Simulation summary

Within GGA-PBEsol, Cd4S2TeSe [Pmm2] (Pm order with 62% unlike pairs) is found to have an energy relative to the Pm order with 46% unlike pairs of 5.188 meV/atom.
Within HSE, monoclinic ordered InP<sub>0.375</sub>As<sub>0.625</sub> [Pm] (ordered Pm structure with 33% unlike-atom pairs) (remark: doubtful: it includes the strain energy of another functional's geometry) is found to have an energy relative to the Pm order with 46% unlike pairs of -0.075 meV/atom.